First-principles data

| formula | space group | case | theory | remark | result |
|---|---|---|---|---|---|
| ZrOS | P4/nmm | with the lattice vectors of UOS | HSEsol | - | theoretical electronic band gap 1.95 eV |
| Rb2GeClBr5 | I4mm | biaxially strained by +2.4% in the (001) plane, cell otherwise fixed | PBEsol+D3 | doubtful | directionally averaged hole effective mass (harmonic mean) 1.461 m0 |